## orthorhombic La2NiPt (Amm2), neutral Pt vacancy
DFT (r2SCAN) results
total magnetic moment difference (cell with one vacancy minus perfect cell): 0.00 μB

## monoclinic SrYO (C2/m), neutral O vacancy
r2SCAN+rVV10 results
total magnetic moment difference (cell with one vacancy minus perfect cell): 0.00 μB

## trigonal Ba6Ru3O14 (P3), neutral O vacancy
DFT (r2SCAN) results
total magnetic moment difference (cell with one vacancy minus perfect cell): 0.00 μB

## monoclinic Sc6Bi5Te (C2/m), neutral Te vacancy
r2SCAN+rVV10 results
total magnetic moment difference (cell with one vacancy minus perfect cell): 0.00 μB